| formula | space group | theory | result |
|---|---|---|---|
| Sr<sub>2</sub>MgZn<sub>2</sub>Sn<sub>2</sub>(PO<sub>4</sub>)<sub>4</sub> | No. 1 | r2SCAN shifted to the HSE06 gap | n(0) 1.90; electronic dielectric constant 3.61; n(589 nm) 2.05; birefringence Δn at long wavelengths 0.310; birefringence Δn at 589 nm 0.603; direct absorption onset at α = 1 μm⁻¹ 2.76 eV |
| Sr<sub>3</sub>PtGa<sub>10</sub>O<sub>20</sub> | No. 12 | r²SCAN | bulk modulus B 107 GPa |